crystal & symmetry & functional & result \\
\hline
cubic Laves phase LaOs$_{2}$ & - & r2SCAN & n(La 5d) per atom summed over filled states 2.3; lanthanum 5d band centre (filled states only, Fermi level at zero) -2.70 eV; n(La 4f) per atom summed over filled states 0.3; lanthanum 4f band centre (filled states only, Fermi level at zero) -1.58 eV; n(Os 5d) per atom summed over filled states 6.9; osmium 5d band centre (filled states only, Fermi level at zero) -2.45 eV \\
Ba$_{2}$TcF$_{8}$ & C2/m, no. 12 & r2SCAN & n(Ba 5p) per atom summed over filled states 5.9; band center ε_5p − E$_{VBM}$ of occupied Ba states -10.30 eV; n(Tc 4d) per atom summed over filled states 4.5; band center ε_4d − E$_{VBM}$ of occupied Tc states -3.29 eV; n(F 2p) per atom summed over filled states 5.7; band center ε_2p − E$_{VBM}$ of occupied F states -3.57 eV \\
La$_{6}$CrO$_{12}$ & R-3, no. 148 & r2SCAN & n(O 2p) per atom summed over filled states 4.7; band center ε_2p − E$_{VBM}$ of occupied O states -1.46 eV \\
YbIrGe$_{3}$ & I4mm, no. 107 & r2SCAN & n(Ge 4s) per atom summed over filled states 1.4; germanium 4s band centre (filled states only, Fermi level at zero) -8.76 eV; n(Ge 4p) per atom summed over filled states 2.6; germanium 4p band centre (filled states only, Fermi level at zero) -3.80 eV \\
C$_{19}$H$_{14}$Cl$_{2}$O$_{3}$ & P2$_{1}$, no. 4 & r²SCAN+rVV10 & n(Cl 3p) per atom summed over filled states 5.1; band center ε_3p − E$_{VBM}$ of occupied Cl states -3.11 eV \\
SrMnIrGe$_{2}$ & I-4m2, no. 119 & r2SCAN & n(Mn 3d) per atom summed over filled states 5.7; manganese 3d band centre (filled states only, Fermi level at zero) -2.98 eV; n(Ir 5d) per atom summed over filled states 8.2; iridium 5d band centre (filled states only, Fermi level at zero) -3.03 eV; n(Ge 4s) per atom summed over filled states 1.5; germanium 4s band centre (filled states only, Fermi level at zero) -9.11 eV \\
Na$_{4}$Zn$_{2}$SnGe & Amm2, no. 38 & r2SCAN & n(Zn 3d) per atom summed over filled states 10; zinc 3d band centre (filled states only, Fermi level at zero) -7.49 eV; n(Sn 5s) per atom summed over filled states 1.7; tin 5s band centre (filled states only, Fermi level at zero) -6.95 eV; n(Sn 5p) per atom summed over filled states 4.0; tin 5p band centre (filled states only, Fermi level at zero) -1.61 eV \\
Cs$_{3}$KNp$_{2}$Te$_{6}$ & C2/m, no. 12 & r²SCAN+rVV10 & n(Cs 5p) per atom summed over filled states 6.0; band center ε_5p − E$_{VBM}$ of occupied Cs states -8.37 eV; n(K 3p) per atom summed over filled states 6.0; band center ε_3p − E$_{VBM}$ of occupied K states -13.02 eV; n(Np 6d) per atom summed over filled states 2.3; n(Np 5f) per atom summed over filled states 4.0 \\
La$_{9}$InGe$_{3}$S$_{21}$ & R3, no. 146 & r2SCAN & n(La 5d) per atom summed over filled states 1.7; n(La 4f) per atom summed over filled states 0.2; band center ε_4f − E$_{VBM}$ of occupied La states -1.27 eV; n(In 5s) per atom summed over filled states 0.9; band center ε_5s − E$_{VBM}$ of occupied In states -6.18 eV; n(In 5p) per atom summed over filled states 1.6 \\
C$_{2}$H$_{5}$N$_{2}$Cl & Cmc2$_{1}$, no. 36 & r²SCAN+rVV10 & n(C 2p) per atom summed over filled states 2.5; band center ε_2p − E$_{VBM}$ of occupied C states -4.87 eV; n(H 1s) per atom summed over filled states 0.5; band center ε_1s − E$_{VBM}$ of occupied H states -6.06 eV; n(N 2p) per atom summed over filled states 3.7; band center ε_2p − E$_{VBM}$ of occupied N states -4.86 eV \\
Ca2In5Bi & Pbam & r2SCAN & n(In 5s) per atom summed over filled states 1.4; indium 5s band centre (filled states only, Fermi level at zero) -5.03 eV; n(In 5p) per atom summed over filled states 2.1; indium 5p band centre (filled states only, Fermi level at zero) -2.81 eV; n(Bi 6s) per atom summed over filled states 1.8; bismuth 6s band centre (filled states only, Fermi level at zero) -10.92 eV \\
Ti$_{3}$Au$_{4}$In & P4/mmm, no. 123 & r2SCAN & n(Ti 3d) per atom summed over filled states 2.9; titanium 3d band centre (filled states only, Fermi level at zero) -1.79 eV; n(Au 5d) per atom summed over filled states 9.6; gold 5d band centre (filled states only, Fermi level at zero) -5.19 eV; n(In 5s) per atom summed over filled states 1.3; indium 5s band centre (filled states only, Fermi level at zero) -6.23 eV \\
ZrTi2Pd4Sb4 & I-42m & r2SCAN & n(Sb 5s) per atom summed over filled states 1.6; band center ε_5s − E$_{VBM}$ of occupied Sb states -9.58 eV; n(Sb 5p) per atom summed over filled states 3.7; band center ε_5p − E$_{VBM}$ of occupied Sb states -2.88 eV \\
Y$_{2}$NbCo$_{2}$ & Immm, no. 71 & r2SCAN & n(Y 4d) per atom summed over filled states 2.1; yttrium 4d band centre (filled states only, Fermi level at zero) -1.90 eV; n(Nb 4d) per atom summed over filled states 4.5; niobium 4d band centre (filled states only, Fermi level at zero) -1.90 eV; n(Co 3d) per atom summed over filled states 7.9; cobalt 3d band centre (filled states only, Fermi level at zero) -2.04 eV \\
Pb$_{6}$Sb$_{2}$AsI$_{3}$ & C2/m, no. 12 & r²SCAN+rVV10 & n(Pb 6s) per atom summed over filled states 1.9; lead 6s band centre (filled states only, Fermi level at zero) -8.56 eV; n(Pb 6p) per atom summed over filled states 1.8; n(Sb 5s) per atom summed over filled states 1.6; antimony 5s band centre (filled states only, Fermi level at zero) -9.42 eV; n(Sb 5p) per atom summed over filled states 3.6 \\
CuSO$_{4}$ & P-1, no. 2 & r²SCAN+U & n(Cu 3d) per atom summed over filled states 9.2; band center ε_3d − E$_{VBM}$ of occupied Cu states -3.44 eV; n(S 3p) per atom summed over filled states 1.2; band center ε_3p − E$_{VBM}$ of occupied S states -6.57 eV; n(O 2p) per atom summed over filled states 4.9; band center ε_2p − E$_{VBM}$ of occupied O states -3.34 eV \\
La$_{2}$NiCuZn$_{4}$ & Amm2, no. 38 & r2SCAN & n(La 5d) per atom summed over filled states 2.9; lanthanum 5d band centre (filled states only, Fermi level at zero) -2.41 eV; n(La 4f) per atom summed over filled states 0.2; lanthanum 4f band centre (filled states only, Fermi level at zero) -1.53 eV; n(Ni 3d) per atom summed over filled states 9.0; nickel 3d band centre (filled states only, Fermi level at zero) -1.87 eV \\
FePdAu & Cmcm, no. 63 & r2SCAN & n(Fe 3d) per atom summed over filled states 6.5; iron 3d band centre (filled states only, Fermi level at zero) -3.37 eV; n(Pd 4d) per atom summed over filled states 9.4; palladium 4d band centre (filled states only, Fermi level at zero) -3.09 eV; n(Au 5d) per atom summed over filled states 9.7; gold 5d band centre (filled states only, Fermi level at zero) -4.81 eV \\
CaRuIrSi$_{2}$ & I-4m2, no. 119 & r2SCAN & n(Ru 4d) per atom summed over filled states 7.7; ruthenium 4d band centre (filled states only, Fermi level at zero) -2.53 eV; n(Ir 5d) per atom summed over filled states 8.2; iridium 5d band centre (filled states only, Fermi level at zero) -3.38 eV; n(Si 3p) per atom summed over filled states 2.9; silicon 3p band centre (filled states only, Fermi level at zero) -3.85 eV \\
Zr$_{4}$CoGa$_{12}$ & Im-3m, no. 229 & r2SCAN & n(Zr 4d) per atom summed over filled states 3.2; zirconium 4d band centre (filled states only, Fermi level at zero) -2.97 eV; n(Co 3d) per atom summed over filled states 8.1; cobalt 3d band centre (filled states only, Fermi level at zero) -2.04 eV; n(Ga 4s) per atom summed over filled states 1.0; gallium 4s band centre (filled states only, Fermi level at zero) -7.10 eV \\
AgGaAl$_{14}$ & Amm2, no. 38 & r2SCAN & n(Al 3p) per atom summed over filled states 2.1; aluminum 3p band centre (filled states only, Fermi level at zero) -4.58 eV \\
Nb$_{3}$Rh$_{2}$In$_{3}$ & P-62m, no. 189 & r2SCAN & n(Nb 4d) per atom summed over filled states 4.2; niobium 4d band centre (filled states only, Fermi level at zero) -2.47 eV; n(Rh 4d) per atom summed over filled states 8.2; rhodium 4d band centre (filled states only, Fermi level at zero) -3.20 eV; n(In 5s) per atom summed over filled states 1.0; indium 5s band centre (filled states only, Fermi level at zero) -6.45 eV \\
Ca$_{3}$Mg$_{2}$Ag$_{4}$ & C2/m, no. 12 & r2SCAN & n(Ag 4d) per atom summed over filled states 9.9; silver 4d band centre (filled states only, Fermi level at zero) -5.18 eV \\
Mo$_{2}$Cr$_{4}$Ge$_{3}$C$_{3}$ & C2/c, no. 15 & r2SCAN & n(Mo 4d) per atom summed over filled states 5.2; molybdenum 4d band centre (filled states only, Fermi level at zero) -3.70 eV; n(Cr 3d) per atom summed over filled states 5.0; chromium 3d band centre (filled states only, Fermi level at zero) -2.54 eV; n(Ge 4s) per atom summed over filled states 1.4; germanium 4s band centre (filled states only, Fermi level at zero) -9.08 eV \\
MoFe2Ge3 & Pmc21 & r2SCAN & n(Ge 4p) per atom summed over filled states 2.8; germanium 4p band centre (filled states only, Fermi level at zero) -3.61 eV \\
Mn(NH$_{2}$)$_{2}$F$_{2}$ & C2/m, no. 12 & r²SCAN+rVV10 & n(F 2p) per atom summed over filled states 5.6; band center ε_2p − E$_{VBM}$ of occupied F states -3.93 eV \\
MgPtCuZn & I-4m2, no. 119 & r2SCAN & n(Pt 5d) per atom summed over filled states 9.4; platinum 5d band centre (filled states only, Fermi level at zero) -3.59 eV; n(Cu 3d) per atom summed over filled states 9.8; copper 3d band centre (filled states only, Fermi level at zero) -3.21 eV; n(Zn 3d) per atom summed over filled states 10; zinc 3d band centre (filled states only, Fermi level at zero) -7.66 eV \\
C9H13N3O & P-1 & r²SCAN+rVV10 & n(N 2p) per atom summed over filled states 3.7; band center ε_2p − E$_{VBM}$ of occupied N states -6.04 eV \\
RaMgCr$_{2}$O$_{8}$ & P-3m1, no. 164 & r2SCAN & n(Cr 3d) per atom summed over filled states 3.9; band center ε_3d − E$_{VBM}$ of occupied Cr states -3.76 eV; n(O 2p) per atom summed over filled states 4.8; band center ε_2p − E$_{VBM}$ of occupied O states -2.21 eV \\
CaYZn$_{2}$ & P4/mmm, no. 123 & r2SCAN & n(Y 4d) per atom summed over filled states 2.7; yttrium 4d band centre (filled states only, Fermi level at zero) -1.53 eV; n(Zn 3d) per atom summed over filled states 10; zinc 3d band centre (filled states only, Fermi level at zero) -7.16 eV \\
Hf$_{4}$Ni$_{2}$S & C2/m, no. 12 & r2SCAN & n(Hf 5d) per atom summed over filled states 3.1; hafnium 5d band centre (filled states only, Fermi level at zero) -2.35 eV; n(Ni 3d) per atom summed over filled states 8.8; nickel 3d band centre (filled states only, Fermi level at zero) -2.47 eV; n(S 3p) per atom summed over filled states 4.4; sulfur 3p band centre (filled states only, Fermi level at zero) -6.17 eV \\
CaInGa & C2/m, no. 12 & r2SCAN & n(Ga 4p) per atom summed over filled states 2.7; gallium 4p band centre (filled states only, Fermi level at zero) -2.76 eV \\